Calculated properties

crystal; symmetry; system; measured; functional; remark; result
Y3Ir2AgIn3; P-62m, hexagonal; at 8 GPa; -; r2SCAN; -; V/N 20 A^3/atom
ZrTi2VC4; C2/m; -; -; GFN1-xTB (tight binding); -; bulk modulus 246 GPa
Co8Cu; I4/mmm, tetragonal; -; -; PBEsol; -; "lattice parameter a 7.355 Å; c lattice constant 3.492 Å; ρ 9.406 g/cm3; mean nearest-neighbour distance 2.420 Å"
BaCuO6I; P-31m; -; -; WC; -; theoretical energy band gap 0.0 eV
LiCu3ZrTe4; P-43m, cubic; +1.2% shear strain between [001] and [110]; -; PBEsol; -; "onset of the high-absorption region (α ≥ 10/μm) 1.979 eV; reflectance R at λ = 589 nm 40.13 %; n at 589 nm 4.292; imaginary part of the refractive index at 589 nm 0.820; n at 193 nm 2.077; imaginary part of the refractive index at 193 nm 2.039"
Hf4Ru3Co; Pmmm, orthorhombic; -; -; PBEsol+SOC; -; net spin moment 0.1 μB per atom
Nb7W; I4/mmm, tetragonal; -; -; HSE06; -; "density of states within about 0.2 eV of the Fermi energy 1.006 states/eV per atom; C13 146.9 GPa; C33 304.5 GPa; VRH Poisson's ratio 0.428; polycrystalline P-wave velocity 4.904 km/s; shear sound speed (polycrystalline) 1.743 km/s"
VAu4; C2/m, monoclinic; -2.4% biaxial strain in the (001) plane; unstrained VAu4 (phase not stated): saturation moment per atom 0.166 μB (4.2 K, at 44 kOe, ordered by annealing under compression); PBEsol; -; net spin moment 0.0 μB per atom
Sr3Pd3Ga2Sn; Ima2, orthorhombic; -; -; HSE06; doubtful: it includes the strain energy of another functional's geometry; energy relative to the Amm2 ordering 4.034 meV/atom
Sr2AsI; R-3m, rhombohedral; -; -; HISS; -; "theoretical min. direct gap 2.579 eV; hole conductivity effective mass (directional harmonic mean) 0.690 m0; G_VRH 18.14 GPa; VRH Young's modulus 44.98 GPa; C11 60.46 GPa; C12 16.70 GPa"
NbMn8Co3; P3m1, trigonal; -; -; SevenNet-0 (machine-learned potential); -; frequency of the lowest Γ-point optical mode (negative values denote imaginary frequencies) -57.82 1/cm
PbGe2Se3; P21/m, monoclinic; -; -; PET-OMat-S (machine-learned potential); -; bulk modulus 18 GPa
NbWMo; Cmme, orthorhombic; at 16 GPa; -; PBEsol; -; V/N 15 A^3/atom
MgPb4SSe4; I4/m, tetragonal; -0.5% biaxial strain in the (001) plane; -; HSE06; -; "hole conductivity effective mass (directional harmonic mean) 0.210 m0; strain-induced change in total energy 0.622 meV/atom; mean in-plane stress (negative in compression) -0.702 GPa"
Mg3Pb3Se2Te4; P3m1; on the lattice of Mg3Cd3Se2Te4; -; HSE06; -; theoretical energy band gap 1.0 eV
Ti4CoNi3Ge4; I-42m, tetragonal; -; -; PBEsol; -; density of states within about 0.4 eV of the Fermi energy 0.623 states/eV per atom